DFT results

DFT-r2SCAN predicts that InIr2Ta2 in P4/mbm has a plasma frequency of 3.68 eV, a rms Fermi velocity of 4.40 ×10⁵ m/s, a resistivity times mean free path of 17.1 ×10⁻¹⁶ Ω m², a lowest plasma frequency of 3.34 eV, a highest plasma frequency of 4.27 eV and a resistivity times mean free path along best axis of 13.0 ×10⁻¹⁶ Ω m². r2SCAN+rVV10 predicts that BiInLa4N in Cmcm has an energy of formation of -1.03 eV per atom. r2SCAN+rVV10 gives ordered Sr3As1.5P0.5 in P2_1/c an elastic constant (C46) of -0.3 GPa. DFT-r2SCAN gives B2CFe2Sc in I4/mmm a states at the Fermi level per eV per atom of its element (Sc 3d) of 0.24, a states at the Fermi level per eV per atom of its element (Fe 3d) of 0.50, a states at the Fermi level per eV per atom of its element (B 2p) of 0.13 and a states at the Fermi level per eV per atom of its element (C 2p) of 0.097.